First-principles data

According to r2SCAN+rVV10, a threefold-coordinated Si atom with one dangling bond and three Si neighbours, near the interface between HfSiO₄ and Si(001) (0.5 Å into the Si from interface 2, the lower (001) face of Si against HfSiO4, total charge 0, reaction: Si-H + H2O → Si-OH + H2) (remark: one path at one site in one model; not checked against measurements) has an energy barrier from the initial state to the transition state of 1.31 eV, an activation energy for the reverse reaction, Ea,r of 1.72 eV and an energy of the final state relative to the initial state of -0.42 eV.
At the r2SCAN level, an O vacancy near the SiO₂/Si₀.₅Ge₀.₅(001) interface, with Si₀.₅Ge₀.₅ strained to Si (0.9 Å into the Si0.5Ge0.5 from interface 1, total charge 0, reaction: Si-Si + H2O → Si-OH + H-Si) (remark: one path at one site in one model; the bonds that change differ from those named; the reactants have a lower arrangement; not checked against measurements) shows an energy barrier from the initial state to the transition state of 0.32 eV and an energy of the final state relative to the initial state of -1.20 eV.
At the r2SCAN level, a regular Si-O bond near the interface of SiO2 on relaxed Si0.25Ge0.75(001) (0.4 Å into the Si0.25Ge0.75 from interface 1, total charge 0, reaction: Si-O + H2 → Si-H + H-O) (remark: one path at one site in one model; not checked against measurements) shows an energy barrier from the initial state to the transition state of 2.21 eV.
At the r2SCAN level, model 3 of the (Si2O)≡Si• dangling bond near the Si(001)/SiO₂ interface (0.7 Å into the Si from interface 2, total charge -1, reaction: Si-H → H in one of that atom's back bonds) (remark: one path at one site in one model; a carrier stays in the bands, so the reacting atoms have another charge; the same calculation in HSE06 missed its lab check) shows an energy barrier from the initial state to the transition state of 1.87 eV, an activation energy for the reverse reaction, Ea,r of 0.05 eV and an energy of the final state relative to the initial state of 1.81 eV.
At the HISS level, an O vacancy near the interface of amorphous Al2O3 on SnO(001) (1.7 Å into the amorphous Al2O3 from interface 1, total charge +1, reaction: H in the O vacancy → the vacancy + H on a nearby anion) (remark: one path at one site in one model; not checked against measurements) shows an energy barrier from the initial state to the transition state of 2.47 eV.
According to r2SCAN+rVV10, a C₃≡Si• defect near the nitrided SiO₂/4H-SiC interface on the (0001) and (000-1) faces (0.7 Å into the 4H-SiC from interface 1, the Si face, (0001), of 4H-SiC against nitrided SiO2, total charge 0, reaction: Si-H + HCl → Si-Cl + H2) (remark: one path at one site in one model; not checked against measurements) has an energy barrier from the initial state to the transition state of 1.08 eV.
At the LC-ωPBE level, a trivalent germanium center back-bonded to three silicon atoms near the SiO₂/Si₀.₇₅Ge₀.₂₅(001) interface (relaxed Si₀.₇₅Ge₀.₂₅) (0.5 Å into the Si0.75Ge0.25 from interface 2, total charge 0, reaction: Ge• + H2O → Ge-OH + H) (remark: one path at one site in one model; the released atom ends up bonded, not free; an end point may not be fully relaxed; the path dips below its start; the reactants have a lower arrangement; not checked against measurements) shows an energy barrier from the initial state to the transition state of 1.01 eV and an energy of the final state relative to the initial state of 0.10 eV.
According to r2SCAN, a near-interface Al dangling bond back-bonded to three N for Si₃N₄ on polar Al₀.₂₅Ga₀.₇₅N faces (0.7 Å into the Al0.25Ga0.75N from interface 1, the metal face, (0001), of Al0.25Ga0.75N against Si3N4, total charge 0, reaction: Al-H → bare Al + H on a nearby anion) (remark: one path at one site in one model; not checked against measurements) has an energy barrier from the initial state to the transition state of 2.25 eV, an activation energy for the reverse reaction, Ea,r of 0.06 eV and an energy of the final state relative to the initial state of 2.19 eV.
According to HISS, a Ga dangling bond (backed by three As) near the interface of Al2O3 on In0.5Ga0.5As(110) (0.8 Å into the In0.5Ga0.5As from interface 2, the lower (110) face of In0.5Ga0.5As against Al2O3, total charge 0, reaction: Ga-H → bare Ga + H in a nearby bond) (remark: one path at one site in one model; the bonds that change differ from those named; not checked against measurements) has an energy barrier from the initial state to the transition state of 1.68 eV.
According to HISS, an O dangling bond (backed by one Hf) near the interface of amorphous HfO2 on monolayer MoS2 (1.4 Å into the amorphous HfO2 from interface 1, total charge 0, reaction: O-H + H′2 → O-H′ + HH′) (remark: one path at one site in one model; more than one step, with one saddle converged; not checked against measurements) has an energy barrier from the initial state to the transition state of 1.33 eV and an activation energy for the reverse reaction, Ea,r of 1.33 eV.
According to RPBE, a regular Si-O bond near the interface of crystalline monoclinic HfO₂(001) on amorphous SiO₂ (0.6 Å into the amorphous SiO2 from interface 1, total charge 0, reaction: Si-O + HF → Si-F + H-O) (remark: one path at one site in one model; the bonds that change differ from those named; an end point may not be fully relaxed; not checked against measurements) has an energy barrier from the initial state to the transition state of 1.82 eV.
According to r2SCAN+rVV10, the oxygen vacancy near the interface between a HfO₂/SiO₂ stack and Si₀.₇₅Ge₀.₂₅(001) strained to the silicon lattice (0.3 Å into the Si0.75Ge0.25 from interface 1, the upper (001) face of Si0.75Ge0.25 against SiO2, total charge 0, reaction: Si-Si + H2S → Si-SH + H-Si) (remark: one path at one site in one model; an end point may not be fully relaxed; more than one step, with one saddle converged; not checked against measurements) has an energy barrier from the initial state to the transition state of 1.67 eV.